Computed values

WNbC2 (Pmmm), at 3 GPa / revPBE / electronic density of states near the Fermi level (within about 0.2 eV) 0.606 states/eV per atom / Fermi-surface average of vF 4.740 10⁵ m/s
NiCo2Fe3 (P4/mmm) / PBEsol / electronic density of states near the Fermi level (within about 0.2 eV) 1.036 states/eV per atom / spin polarisation near the Fermi level -72.73 % / max. atomic spin moment ms 2.721 μB
SnGe3 (R3m), +2% uniaxial strain along [0001] / r²SCAN+D3(BJ) / electronic density of states near the Fermi level (within about 0.2 eV) 0.037 states/eV per atom / strain energy per atom 4.012 meV per atom / axial stress under uniaxial loading (tensile positive) 2.469 GPa
Al6CuRu2 (C2/m), +4.5% shear strain between [010] and [100] / r2SCAN / electronic density of states near the Fermi level (within about 0.2 eV) 0.186 states/eV per atom / strain energy per atom 12.10 meV per atom / shearing stress (τ) 6.253 GPa
hexagonal FeInO3 (P63/mmc) / PW91 / electronic density of states near the Fermi level (within about 0.2 eV) 0.385 states/eV per atom / spin polarisation near the Fermi level 35.14 % / max. atomic spin moment ms 3.890 μB
SrLaFeTiO6 (F-43m), -0.75% uniaxial strain along [111] / PBEsol / electronic density of states near the Fermi level (within about 0.2 eV) 0.389 states/eV per atom / spin polarisation near the Fermi level -99.99 % / max. atomic spin moment ms 0.931 μB / strain energy per atom 0.577 meV per atom / axial stress under uniaxial loading (tensile positive) -2.030 GPa
Nb2AgCu3 (P3m1) / PBEsol / electronic density of states near the Fermi level (within about 0.2 eV) 0.624 states/eV per atom
V (vanadium) (Im-3m) / PBEsol / electronic density of states near the Fermi level (within about 0.2 eV) 1.711 states/eV per atom / Fermi-surface average of vF 4.100 10⁵ m/s / Hill-averaged shear modulus GH 35.12 GPa / E_VRH 99.48 GPa / stiffness matrix element C11 294.9 GPa / stiffness matrix element C12 149.3 GPa; vs experimental value: shear modulus 47 GPa (300 K), Young's modulus 127.6 GPa (A2), C11 229 GPa (bcc), C12 119 GPa (bcc)
Mo2W2Ta (C2/m), +1.6% biaxial strain in the (001) plane / LDA / electronic density of states near the Fermi level (within about 0.2 eV) 0.451 states/eV per atom
CuTi (P-6m2) / AM05 / electronic density of states near the Fermi level (within about 0.2 eV) 1.060 states/eV per atom / Fermi-surface average of vF 2.943 10⁵ m/s
hcp Hf (P63/mmc) / WC / electronic density of states near the Fermi level (within about 0.2 eV) 0.830 states/eV per atom / Fermi-surface average of vF 3.479 10⁵ m/s
AgBSi (P63/mmc), at 10 GPa / PBEsol / electronic density of states near the Fermi level (within about 0.2 eV) 0.144 states/eV per atom
WHfC (P3m1) / LDA / electronic density of states near the Fermi level (within about 0.2 eV) 0.385 states/eV per atom / Fermi-surface average of vF 2.260 10⁵ m/s
Ta3Te5Se (Cm) / PBE / electronic density of states near the Fermi level (within about 0.2 eV) 0.546 states/eV per atom
ordered Ba0.5Sr0.5RuO3 (Imm2), at 10 GPa / rev-vdW-DF2 / electronic density of states near the Fermi level (within about 0.2 eV) 0.559 states/eV per atom / spin polarisation near the Fermi level 0.90 % / max. atomic spin moment ms 1.034 μB
NbMoCN (P3m1) / r2SCAN / electronic density of states near the Fermi level (within about 0.2 eV) 0.319 states/eV per atom / Fermi-surface average of vF 3.610 10⁵ m/s